Computed values

HSE06 predicts that hexagonal PdTe has a computed band gap of 0.0 eV. Measurements on PdTe (P63/mmc) find a band gap of 0 eV (NiAs type, a metal, no gap).
HSE06 gives Ga$_{4}$Al$_{3}$P$_{2}$As$_{5}$ (Imm2) (external pressure of 1 GPa) a computed band gap of 2.1 eV.